formula	symmetry	case	method	remark	classical activation energy for electron capture at charge -1, from the CC diagram [eV]	nonradiative electron capture barrier in the Marcus approximation, charge state -1 before capture [eV]	Eb (Marcus), hole capture, q = -2 [eV]
β-N4Si3	P63/m, #176	Ge incorporated on the Si sublattice neighboring C incorporated on the Si sublattice, N↑ − N↓ equivalent to 1 μB at q = -1 and 0 μB at q = -2	HSE06	such barriers missed their lab check, and real ones can be far lower	0.02	0.00	1.00